Computed values

We ran MACE-MPA-0 (machine-learned potential) on ScInGeSiO7 in P1 and found that its G_VRH is 54.56 GPa, its modulus of elasticity (Hill average) is 144.7 GPa, its ω_max(Γ) of the simulation cell is 1004 cm-1, its mixing energy relative to Sc2GeSiO7 and In2GeSiO7 in the Cm structure is 9.719 meV/atom, its Poisson's ratio (Hill) is 0.326 and its longitudinal wave velocity of the polycrystalline aggregate is 6.905 km/s.

When Si9C in #44 is calculated with MACE-MPA-0 (machine-learned potential), the G_VRH is 43.58 GPa and the modulus of elasticity (Hill average) is 109.7 GPa.

When B5P3As2 in Imm2 is calculated with PET-OMat-S (machine-learned potential), the G_VRH is 134.8 GPa, the modulus of elasticity (Hill average) is 305.8 GPa, the Poisson's ratio (Hill) is 0.135 and the HV (empirical estimate) is 20.35 GPa.

We ran PET-OMat-S (machine-learned potential) on Ge3SnSi2N8 in Pm and found that its G_VRH is 71.17 GPa, its modulus of elasticity (Hill average) is 186.6 GPa, its ω_max(Γ) of the simulation cell is 1006 cm-1, its mixing energy relative to Ge3Si3N8 and Ge3Sn3N8 in the Pm structure is 28.39 meV/atom, its Poisson's ratio (Hill) is 0.311 and its HV (empirical estimate) is 10.75 GPa.

When IrRh2Co9 in P-62m is calculated with PET-OMat-S (machine-learned potential), the G_VRH is 106.2 GPa, the modulus of elasticity (Hill average) is 268.2 GPa, the ω_max(Γ) of the simulation cell is 277.6 cm-1, the mixing energy relative to IrCo3 and RhCo3 in the P-6m2 structure is -3.870 meV/atom, the Poisson's ratio (Hill) is 0.263 and the longitudinal wave velocity of the polycrystalline aggregate is 5.535 km/s.

When ordered Mg0.5Zn0.5Bi2O6 in #6 is calculated with MACE-MPA-0 (machine-learned potential), the G_VRH is 46.16 GPa, the modulus of elasticity (Hill average) is 116.4 GPa, the ω_max(Γ) of the simulation cell is 638.3 cm-1, the mixing energy relative to MgBi2O6 and ZnBi2O6 in the Pmn21 structure is -0.552 meV/atom, the Poisson's ratio (Hill) is 0.261 and the longitudinal wave velocity of the polycrystalline aggregate is 4.415 km/s.

When cubic indium nitride is calculated with SevenNet-l3i5+D3(BJ) (machine-learned potential), the G_VRH is 45.56 GPa, the modulus of elasticity (Hill average) is 122.2 GPa, the elastic modulus C11 is 161.4 GPa, the elastic modulus C12 is 112.2 GPa, the elastic modulus C44 is 68.74 GPa and the Poisson's ratio (Hill) is 0.342.

We ran SevenNet-l3i5 (machine-learned potential) on LaCu2InO4 in C2/m and found that its G_VRH is 26.19 GPa, its modulus of elasticity (Hill average) is 72.45 GPa, its Poisson's ratio (Hill) is 0.383, its longitudinal wave velocity of the polycrystalline aggregate is 4.927 km/s, its polycrystalline transverse sound velocity is 2.146 km/s and its Debye temperature ΘD from the average sound velocity is 285.0 K.

We ran MACE-MPA-0+D3(BJ) (machine-learned potential) on ordered Hf0.6Zr0.4S2 in #12 and found that its G_VRH is 25.24 GPa and its modulus of elasticity (Hill average) is 64.28 GPa.

We ran PET-OMat-S+D3(BJ) (machine-learned potential) on In2GaB3N3P3 in #157 and found that its G_VRH is 85.71 GPa, its modulus of elasticity (Hill average) is 213.5 GPa, its elastic modulus C11 is 268.4 GPa, its elastic modulus C12 is 71.34 GPa, its elastic modulus C13 is 53.17 GPa and its elastic modulus C33 is 374.8 GPa.

When ordered Ge0.3Si0.7 in #44 is calculated with DFT-PBEsol, the G_VRH is 58.21 GPa and the modulus of elasticity (Hill average) is 142.6 GPa.

When ordered GaP0.4As0.4Sb0.2 in #160 is calculated with MACE-MPA-0 (machine-learned potential), the G_VRH is 33.08 GPa, the modulus of elasticity (Hill average) is 84.60 GPa, the elastic modulus C11 is 110.4 GPa, the elastic modulus C12 is 40.28 GPa, the elastic modulus C13 is 36.43 GPa and the elastic modulus C33 is 126.8 GPa.